Calculated properties

Compound	Space group	System	measured	Method	Remark	Surface energy [J/m²]
Ba2SrMg	P4/mmm	(110) surface, 18.3 Å film	-	r²SCAN+SOC	-	0.38
V4SiSb2	I4/mcm	(101) surface, 10.5 Å film	-	DFT-r2SCAN	-	1.62
YZrGe	I4/mmm	(001) surface, 7.9 Å film	-	DFT-HSE06	doubtful: it includes the strain energy of another functional's geometry	0.87
hcp elemental tin(0001) slab	P63/mmc, No. 194	16.0 Å thick	Sn (phase not stated): mean surface energy = 0.685 J/m² (at high temperature, zero creep)	HSE12	doubtful: it includes the strain energy of another functional's geometry	0.45